Simulation summary

PBEsol (partly with r²SCAN force constants) + T-matrix and Boltzmann transport predicts that substitutional As on the C site (As$_\text{C}$) in 3C-SiC (F-43m) (charge +1, no free-carrier scattering, 1e20 defects/cm³) (remark: the same calculation in r2SCAN missed its lab check on dopants that give free carriers; the defect's scattering is probably a little low; may not be converged in the phonon mesh) has a LTC at 300 K with the defect modelled solely by changes in interatomic force constants of 333 W m-1 K-1.